First-principles data

We ran HSE06 hybrid DFT on oxygen vacancy near the a-ZrO$_{2}$/a-Al$_{2}$O$_{3}$ interface (4.2 Å from interface 1 in a-ZrO$_{2}$, coordinated by 3 Zr) (remark: one site in one model; a nearby site is lower; a lower state of another sort isn't counted; a lower structure may be missing; this method missed its lab check) and found that its effective correlation energy U (charge +1) is 0.09 eV.

When trimethyl(pyrrolidino)silane adsorbed on 4H-SiC(0001), with one OH on each top Si atom (associative (non-dissociative) adsorption at 1.02 nm⁻²) is calculated with HSE06-D3//r²SCAN+rVV10 (remark: not checked against measurements; an idealized termination), the adsorption energy (negative if bound) is -0.69 eV.

When the gas-phase dissociative ionization e⁻ + SiEt(NMe2)3 → SiEt(NMe2)2 + NMe2⁺ + 2 e⁻ is calculated with r²SCAN-D4//ωB97X-D3(BJ) (remark: not checked against measurements; a ground state's spin is unsure; the ion is taken intact, though it has a lower isomer), the thermochemical threshold energy at 0 K is 12.37 eV.

When the etch step *AlF2 + *O + HF(g) + H2O(g) → *AlF2-F + *O-H + H2O(g) (HF splitting its H-F bond over AlF2 and O, with H2O as the proton's relay) on a-Al$_{2}$O$_{3}$ with a surface fluorine concentration of 7.2 at./nm² (Al site, starting bond distances to F/F/O/O = 1.65/1.72/1.79/1.82 Å, 1.11 nm² cell) is calculated with r²SCAN+rVV10 (remark: not checked against measurements; a higher saddle may lie on the way; one patch of a glass that a learned potential made; one site of one small amorphous model; other bonds change too; the barrier may be largely the molecule's release from another site; the saddle covers only a later part of the step; the saddle covers only part of the step; the surface is metastable, as it has a lower form), the reverse barrier (from an intermediate) is 0.51 eV.

When CaPt$_{5}$ (space group No. 191) (r2SCAN-relaxed structure) is calculated with HSE06 hybrid DFT, the mean Fermi velocity is 7.49 ×10⁵ m/s.

When the point defect Ti$_{Si}$ in beta-Si$_{3}$N$_{4}$ (total spin moment of 0 μB in the 0 charge state and 1 μB in the -1 charge state) is calculated with HISS (remark: such values missed their lab check), the relaxation energy (charge 0, from the geometry of charge -1) is 0.85 eV, the Huang Rhys factor (charge 0, from the geometry of charge -1) is 10, the effective phonon energy (charge 0, along the 0/-1 configuration coordinate) is 77 meV, the relaxation energy (charge -1, from the geometry of charge 0) is 0.85 eV, the Huang Rhys factor (charge -1, from the geometry of charge 0) is 10 and the effective phonon energy (charge -1, along the 0/-1 configuration coordinate) is 73 meV.

When a C atom (bonded to 3 H and C) of intact adsorbed HNEtMe on bare NiAl(110) surface (surface concentration Γ = 1.08 nm⁻²) is calculated with r²SCAN on r²SCAN+rVV10 geometries, the Bader charge of C (ground state) is 0.01 e.

When a C atom (in C2H5; bonded to 2 H and C, and to 2 Ru of the surface) of the adsorbed product of the step ZnEt2 → ZnEt* + Et* on Ru(0001) slab with an ordered (2×2) overlayer of O adatoms in threefold hcp positions (¼ monolayer) (surface concentration Γ = 0.99 nm⁻²) is calculated with RPBE ΔSCF on r²SCAN+rVV10 geometries (remark: its lab check passed, but had no case like this; the product may have lower forms), the core-level C 1s binding energy (from the Fermi level, calibrated to one measured line) is 283.86 eV.

We ran transition-state theory on rev-vdW-DF2//r²SCAN+rVV10 on the reaction [C2H3O2]* + HfCp(OMe)3 → OMe* + [C2H3O2]Hf(C5H5)(OMe)2 (HfCp(OMe)3 = (cyclopentadienyl)trimethoxohafnium) at a full inhibitor layer of acetic acid (bound by AcOH + OH* → C2H3O2* + H2O; 3.4 per nm²), less one molecule per cell, on amorphous SiO2 with 4.1 OH per nm² (1.45 nm² cell, gas at 10 Pa) (remark: not checked against measurements; one patch of a glass that a learned potential made; the slab has a lower form; with estimated vibrations) and found that its log10 of the net rate per site in s⁻¹, ignoring competing reactions (150 °C) is -7.7, its log10 of the net rate per site in s⁻¹, ignoring competing reactions (250 °C) is -7.2 and its log10 of the net rate per site in s⁻¹, ignoring competing reactions (350 °C) is -6.8.

When the gas-phase dissociative electron attachment e⁻ + Mo(MeCp)(NO) → Mo(MeCp) + NO⁻ is calculated with ωB97M-V//ωB97X-D3(BJ) (remark: not checked against measurements; a ground state's spin is unsure), the thermochemical threshold energy at 0 K is 3.11 eV.

We ran ωB97X-D3(BJ) on gaseous In(iPr)2⁺ (singlet, cation of: diisopropylindium) and found that its Hirshfeld charge on the In atom is 0.83 e and its Hirshfeld charge on each isopropyl ligand is 0.09 e.

When gaseous SnCl3(OSiMe3) (name: trichloro(trimethylsiloxo)tin) is calculated with binary-encounter-Bethe (BEB) theory on Hartree-Fock orbitals with an ωB97M-V threshold (remark: not checked against measurements), the electron-impact ionization rate coefficient (Maxwellian electrons, kT = 2 eV) is 2.8e-16 m³/s, the electron-impact ionization rate coefficient (Maxwellian electrons, kT = 3 eV) is 3.1e-15 m³/s, the electron-impact ionization rate coefficient (Maxwellian electrons, kT = 5 eV) is 2.5e-14 m³/s and the electron-impact ionization rate coefficient (Maxwellian electrons, kT = 10 eV) is 1.5e-13 m³/s.